First-principles data

[hybrid DFT (HSE06)] BaLaLuBe2O6 (space group No. 8): theoretical VBM–CBM gap = 5.06 eV
[DFT (r2SCAN)] WReNi2Ir2 (space group P21/m): enthalpy of formation = -0.16 eV/atom
[r2SCAN+rVV10 fit to orders] CrOBr (space group Pmmn), transition: Curie: θ_CW (fit to energies of magnetic configurations) = 97 K
[r2SCAN+rVV10] cesium hexabromotantalate(V) (space group No. 216): average volume per atom = 37.0 Å^3/atom
[DFT (r2SCAN)] FeAsP (space group No. 10): average volume per atom = 13.8 Å^3/atom
[r2SCAN+rVV10] Li3GaI6 (space group No. 12): average volume per atom = 37.0 Å^3/atom
[r2SCAN+U] ferberite (iron tungstate) (space group No. 13): enthalpy of formation = -2.04 eV/atom [lab value: formation enthalpy -1190 kJ/mol (298 K)]
[hybrid DFT (HSE06)] PbCl2-type strontium fluoride: theoretical minimum direct band gap = 9.31 eV, crystallographic density D_x = 4.65 g cm⁻³, energy relative to the most stable decomposition products = 47 meV per atom [lab value: SrF2 (fluorite, Fm-3m): density 4.277 g/cm³ (298 K, X-ray)]